Calculated properties

Formula	Symmetry	Case	Method	Remark	Result
Nb4Mo2Si3Ge	Amm2	-	rev-vdW-DF2	-	density of states within about 0.4 eV of the Fermi energy 0.637 states/eV per atom
Ru6Al5Sn	Cmmm	on the lattice of Ru6Al5Ge	mBEEF	-	density of states within about 0.4 eV of the Fermi energy 0.638 states/eV per atom
orthorhombic Al6PdCo5	Cmmm, No. 65	-	r2SCAN	-	density of states within about 0.4 eV of the Fermi energy 0.386 states/eV per atom; spin polarisation of the electronic states near the Fermi level 36.04 %; largest single-site spin moment (m_max) 0.725 μ_B
triclinic In4Al8Fe9	P1, No. 1	+2.25% biaxial strain in the (100) plane	r2SCAN	-	density of states within about 0.4 eV of the Fermi energy 0.422 states/eV per atom; spin polarisation of the electronic states near the Fermi level -38.83 %; largest single-site spin moment (m_max) 2.626 μ_B
orthorhombic Ge2Si11C	Imm2, No. 44	-	v2-sregTM	-	density of states within about 0.4 eV of the Fermi energy 0.054 states/eV per atom
orthorhombic Zn3Mg3Ni4Sr2	Cmmm, No. 65	-	LDA (VWN)	-	density of states within about 0.4 eV of the Fermi energy 0.500 states/eV per atom
orthorhombic AlIrO4	Pmmm, No. 47	Pmmm order with 50% unlike pairs	r2SCAN-L	-	density of states within about 0.4 eV of the Fermi energy 0.408 states/eV per atom; largest single-site spin moment (m_max) 0.016 μ_B
ZrSn3S7Te	P3m1	+0.8% uniaxial strain along [1-100]	LDA	-	density of states within about 0.4 eV of the Fermi energy 0.164 states/eV per atom
orthorhombic VTiHf2O8	Pmm2, No. 25	+1.6% uniaxial strain along [010]	LDA	-	density of states within about 0.4 eV of the Fermi energy 0.256 states/eV per atom; spin polarisation of the electronic states near the Fermi level 78.35 %; largest single-site spin moment (m_max) 0.858 μ_B
orthorhombic Si2CP4	Aea2, No. 41	+1.8% shear strain between [010] and [100]	PBEsol	-	density of states within about 0.4 eV of the Fermi energy 0.155 states/eV per atom; total energy per atom referenced to zero strain 0.114 meV/atom; τ 0.095 GPa
orthorhombic Si3NbO8	Cmmm, No. 65	-	LDA	-	density of states within about 0.4 eV of the Fermi energy 0.109 states/eV per atom
Zr4S5Se2Te	P3m1	-	LDA	doubtful: the average over energy may be far from the value at the Fermi level itself, and can even change the other way	density of states within about 0.4 eV of the Fermi energy 0.498 states/eV per atom
rhombohedral In2Sr3O4Te2	R-3m, No. 166	-	HSE06+D3(BJ)	-	density of states within about 0.4 eV of the Fermi energy 0.203 states/eV per atom
orthorhombic Al2MoTi3	Cmmm, No. 65	+1.5% biaxial strain in the (100) plane	PBEsol	-	density of states within about 0.4 eV of the Fermi energy 0.635 states/eV per atom; total energy per atom referenced to zero strain 5.524 meV/atom; mean biaxial stress (tension positive) 3.983 GPa
monoclinic ZrAg3Se4	Pc, No. 7	-	r2SCAN	-	density of states within about 0.4 eV of the Fermi energy 0.382 states/eV per atom
orthorhombic RuTiZrPb3O9	Amm2, No. 38	+2.4% biaxial strain in the (100) plane	r2SCAN+rVV10	-	density of states within about 0.4 eV of the Fermi energy 0.124 states/eV per atom; spin polarisation of the electronic states near the Fermi level -88.51 %; largest single-site spin moment (m_max) 1.217 μ_B; total energy per atom referenced to zero strain 10.88 meV/atom; mean biaxial stress (tension positive) 5.108 GPa
orthorhombic Cu3Pt6WMo2	Cmmm, No. 65	+1% biaxial strain in the (001) plane	HISS	-	density of states within about 0.4 eV of the Fermi energy 0.363 states/eV per atom
Sr4Pd8Bi3Sb	Fmm2	-	r2SCAN-L	-	density of states within about 0.4 eV of the Fermi energy 0.463 states/eV per atom
orthorhombic Ni5CoSi6	Pmm2, No. 25	-	PBEsol	-	density of states within about 0.4 eV of the Fermi energy 0.284 states/eV per atom
monoclinic Ag3AuZn	Cm, No. 8	-	HSE06	-	density of states within about 0.4 eV of the Fermi energy 0.230 states/eV per atom
monoclinic GaRuO4	P21/c, No. 14	-	vdW-DF-cx	-	density of states within about 0.4 eV of the Fermi energy 0.600 states/eV per atom; spin polarisation of the electronic states near the Fermi level -7.30 %; largest single-site spin moment (m_max) 0.400 μ_B
monoclinic HgSn4PbSe6	P2/m, No. 10	+3% biaxial strain in the (010) plane, other dimensions held	WC	-	density of states within about 0.4 eV of the Fermi energy 0.175 states/eV per atom
MnTiSb2	P-3m1	spins parallel	BLYP+SOC	-	density of states within about 0.4 eV of the Fermi energy 0.896 states/eV per atom; largest single-site spin moment (m_max) 2.883 μ_B; maximum absolute local orbital moment 0.039 μ_B
Pt4CoCu3O8	R-3m	-	BEEF-vdW	-	density of states within about 0.4 eV of the Fermi energy 0.728 states/eV per atom; spin polarisation of the electronic states near the Fermi level -9.86 %; largest single-site spin moment (m_max) 0.343 μ_B